DFT results

PBEsol gives the Mg$_{\mathrm{In}}$ defect in cubic LuAu$_2$In (Fm$\bar{3}$m) (site fraction 1/8) a substitution energy of -0.5 eV. PET-OMat-S (machine-learned potential) predicts that the Sn$_{\mathrm{Sb}}$ defect in tetragonal Al$_3$As$_2$Sb (I$\bar{4}$m2) (site fraction 1/5) has a substitution energy of 1.1 eV. PBE predicts that the In$_{\mathrm{Zn}}$ defect in orthorhombic Mg$_2$ZnO$_3$ (Immm) (site fraction 1/5) has a substitution energy of 2.1 eV. r2SCAN gives the Se$_{\mathrm{Sb}}$ defect (site 5 of 6) in trigonal ordered In$_{0.5}$Ga$_{0.5}$Sb (P3m1) (site fraction 1/18) (remark: doubtful: it includes the strain energy of another functional's geometry) a substitution energy of -0.5 eV. optB86b-vdW gives the Pb$_{\mathrm{Ta}}$ defect in trigonal TaNbWP$_3$ (P3m1) (site fraction 1/4) (remark: doubtful: it includes the strain energy of another functional's geometry) a substitution energy of 5.7 eV. PBEsol+D3(BJ) predicts that Se substituting for Cl in LiCl (Immm) (under +1.5% of biaxial strain in the (110) plane, 1 in 27) has a substitution energy of 3.6 eV. PBE predicts that the Ge$_{\mathrm{In}}$ defect in epsilon-In$_2$S$_3$ (site fraction 1/12) (remark: doubtful: it includes the strain energy of another functional's geometry) has a substitution energy of 1.3 eV. PBEsol gives the Ge$_{\mathrm{Al}}$ defect (next to 6 Al and 6 V) in trigonal TiV$_3$Al$_2$C$_2$ (P3m1) (site fraction 1/8) a substitution energy of -0.1 eV. SevenNet-0+D3(BJ) (machine-learned potential) predicts that the H$_{\mathrm{O}}$ defect (next to 2 Ta) in monoclinic TaNbO$_5$ (Pm) (site fraction 1/20) has a substitution energy of 3.6 eV. PBEsol predicts that the P$_{\mathrm{Sb}}$ defect in AlSb (site fraction 1/16) has a substitution energy of -0.6 eV. LDA gives the As$_{\mathrm{C}}$ defect in tetragonal Ti$_2$CO$_2$ (I$\bar{4}$m2) (site fraction 1/5) (remark: doubtful: it includes the strain energy of another functional's geometry) a substitution energy of -1.7 eV. LDA gives the P$_{\mathrm{As}}$ defect in chalcopyrite MgSiAs$_2$ (site fraction 1/16) (remark: doubtful: it includes the strain energy of another functional's geometry) a substitution energy of -0.2 eV. PBE gives the Sn$_{\mathrm{In}}$ defect (site 1 of 2) in trigonal In$_2$GaAs$_3$ (P3m1) (site fraction 1/8) (remark: doubtful) a substitution energy of 0.6 eV. SevenNet-0 (machine-learned potential) predicts that the Si$_{\mathrm{N}}$ defect in AlN (site fraction 1/18) has a substitution energy of 7.4 eV. PET-OMAD-S (machine-learned potential) gives Sb substituting for Si in SiSn (R-3m) (1 in 14) a substitution energy of 0.1 eV. PBEsol predicts that a zinc substitutional on gallium (ZnGa) in tetragonal InGaAl2N4 (indium gallium aluminum nitride) (P-42m, #111) (+1% biaxial strain in the (001) plane, 1/4 doping) has a substitution energy of 2.4 eV. PBEsol gives the Hf$_{\mathrm{Nb}}$ defect in rhombohedral TiNbRu$_4$Al$_2$ (R$\bar{3}$m) (site fraction 1/4) a substitution energy of -0.1 eV. PBEsol predicts that the Ga$_{\mathrm{Ge}}$ defect in rhombohedral GeSb$_2$Te$_4$ (R$\bar{3}$m) (site fraction 1/4) has a substitution energy of -0.3 eV. MACE-MPA-0 (machine-learned potential) predicts that the P$_{\mathrm{As}}$ defect (site 2 of 2) in tetragonal NaLiFe$_2$As$_2$ (P4mm) (site fraction 1/8) has a substitution energy of -0.7 eV. MACE-MPA-0 (machine-learned potential) gives the S$_{\mathrm{P}}$ defect (next to 2 Al and 2 Ga) in trigonal ordered Ga$_{0.375}$Al$_{0.625}$P (P3m1) (site fraction 1/16) a substitution energy of -0.4 eV. LDA gives the Sb$_{\mathrm{Ge}}$ defect (next to 4 Ge) in tetragonal Ge$_2$Si (I$\bar{4}$m2) (site fraction 1/20) a substitution energy of 1.0 eV. PBE gives the Ta$_{\mathrm{Ti}}$ defect (site 1 of 2) in orthorhombic WTi$_3$O$_8$ (Cmmm) (site fraction 1/6) a substitution energy of 1.2 eV. AM05 gives Ni substituting for Cu in Cu2O (Pn-3m) (1 in 16) (remark: doubtful: it includes the strain energy of another functional's geometry) a substitution energy of 0.6 eV. SevenNet-l3i5 (machine-learned potential) predicts that the Ni$_{\mathrm{Co}}$ defect (next to 6 Co, 1 Ge and 6 Si) in rhombohedral ordered CoGe$_{0.25}$Si$_{0.75}$ (R3) (site fraction 1/16) has a substitution energy of 0.3 eV. PBEsol gives the Zn$_{\mathrm{Sb}}$ defect in rhombohedral SbFeO$_3$ (R3c) (site fraction 1/6) (remark: doubtful) a substitution energy of 0.3 eV. PET-OMat-S (machine-learned potential) gives the Ni$_{\mathrm{Pt}}$ defect in tetragonal PtHg$_2$ (P4/mmm) (site fraction 1/8) a substitution energy of 0.5 eV. PET-OMat-S (machine-learned potential) gives the P$_{\mathrm{S}}$ defect in a sheet of MoS$_2$ (site fraction 1/24) a substitution energy of 1.3 eV. PBEsol gives Ga substituting for Ti in HfTiO4 (P21212) (1 in 4) a substitution energy of 6.0 eV. PBEsol predicts that Sn substituting for Ga in InGaO3 (R-3) (1 in 8) (remark: doubtful: it includes the strain energy of another functional's geometry) has a substitution energy of 1.2 eV. PET-OMat-S (machine-learned potential) predicts that the Pb$_{\mathrm{In}}$ defect in WZ InP (site fraction 1/18) has a substitution energy of 1.2 eV. r²SCAN+SOC predicts that the Ge$_{\mathrm{Si}}$ defect in tetragonal YIr$_2$Si$_2$ (I4/mmm) (site fraction 1/10) (remark: doubtful: it includes the strain energy of another functional's geometry) has a substitution energy of 0.8 eV. PBE predicts that the Sn$_{\mathrm{Sb}}$ defect in trigonal Ga$_3$PAsSb (P3m1) (site fraction 1/4) (remark: doubtful) has a substitution energy of 0.5 eV.